Task: estimate the DFT-r2SCAN result for FeMn (No. 123).
Answer: enthalpy of formation 0.06 eV/atom

Q: What does DFT-PBEsol give for Ag$_{3}$Cs$_{2}$ (No. 71)?
A: The enthalpy of formation is 0.09 eV/atom.

Task: estimate the vdW-DF-cx result for Ti$_{2}$NS$_{2}$ (No. 164).
Answer: enthalpy of formation -1.57 eV/atom

Q: What does r²SCAN+rVV10 give for Bi$_{7}$Te (No. 58)?
A: The enthalpy of formation is -0.03 eV/atom.

Q: What does DFT-r2SCAN give for Na2HgSnS4 (I-4)?
A: The enthalpy of formation is -0.80 eV/atom.

Q: What does DFT-r2SCAN give for PtZnF$_{6}$ (No. 148)?
A: The enthalpy of formation is -1.96 eV/atom.

Q: What does rev-vdW-DF2 give for MoZrTeSeS$_{2}$ (No. 164)?
A: The enthalpy of formation is -1.01 eV/atom.

Q: What does DFT-HSE06 give for c-boron arsenide?
A: The enthalpy of formation is -0.11 eV/atom.

Q: What does DFT-r2SCAN give for Ru2VSi (P4/mmm)?
A: The enthalpy of formation is -0.56 eV/atom.

Q: What does DFT-HSE06 give for copper zinc silicon sulfide (No. 7)?
A: The enthalpy of formation is -0.70 eV/atom.

Q: What does DFT-r2SCAN give for InGaTe5 (I-4)?
A: The enthalpy of formation is -0.31 eV/atom.

Q: What does DFT-HSE06 give for Li$_{2}$Ba$_{2}$S$_{3}$O$_{12}$ (No. 198)?
A: The enthalpy of formation is -2.12 eV/atom.

Task: estimate the DFT-r2SCAN result for NiRuBe2 (Fm-3m).
Answer: enthalpy of formation -0.34 eV/atom

Task: estimate the DFT-HSE06 result for Pb3As4O9 (R3m).
Answer: enthalpy of formation -1.19 eV/atom

Q: What does DFT-HSE06 give for ordered In$_{0.25}$Ga$_{0.75}$N (No. 8)?
A: The enthalpy of formation is -0.35 eV/atom.

Task: estimate the r²SCAN+rVV10 result for ZnNb4S8 (F-43m).
Answer: enthalpy of formation -1.22 eV/atom

Task: estimate the DFT-r2SCAN result for Hf5CuSb3 (P63/mcm).
Answer: enthalpy of formation -0.55 eV/atom

Task: estimate the DFT-r2SCAN result for TiScB$_{4}$ (No. 191).
Answer: enthalpy of formation -1.00 eV/atom

In the lab, Zn2SiO4 (R-3) shows a formation enthalpy of -1636.7 kJ/mol (298 K).
Q: What does DFT-PBEsol give for zinc silicate (No. 148)?
A: The enthalpy of formation is -2.09 eV/atom.

Task: estimate the DFT-r2SCAN result for Al2WN3 (P3m1).
Answer: enthalpy of formation -0.89 eV/atom

As measured, Mn3N2 (I4/mmm) has a formation enthalpy of -191.63 kJ/mol (298 K).
Q: What does DFT-r2SCAN give for eta-Mn3N2 (I4/mmm)?
A: The enthalpy of formation is -0.58 eV/atom.

Task: estimate the DFT-r2SCAN result for Sn$_{5}$CuCo$_{4}$Nb$_{3}$Zr$_{2}$ (No. 119).
Answer: enthalpy of formation -0.38 eV/atom

Task: estimate the DFT-HSE06 result for protactinium pentoxide (No. 166).
Answer: enthalpy of formation -3.76 eV/atom

Task: estimate the DFT-r2SCAN result for Ta3Os (P4/mmm).
Answer: enthalpy of formation -0.32 eV/atom